DFT results

Q: What does DD-RSH-CAM give for C substituting for Hf in zircon-type hafnium orthosilicate (remark: the carriers may be the host's own; a charge may not be stable)?
A: The (2+/4+) charge transition level above the VBM is 1.58 eV, the (2+/4+) charge transition level below the CBM is 7.31 eV, the (+/2+) charge transition level above the VBM is 1.90 eV and the (+/2+) charge transition level below the CBM is 6.99 eV.

Task: estimate the DFT-HSE06 result for Be on Si's site in 3C-SiC (F-43m) (net spin 2 μB at charge 0 and 1 μB at charge -1) (remark: the spin is unsure).
Answer: (−/0) charge transition level above the VBM 0.44 eV and (−/0) charge transition level below the CBM 1.79 eV
Measurements on SiC (6H, P63mc) find a defect level above the valence band of 0.6 eV (for Be, acceptor, deep Be centres with adjacent C vacancy). Measurements on SiC (phase not stated) find a defect level above the valence band of 0.6 eV (for Be, acceptor, simplified-model analysis, Hall measurements).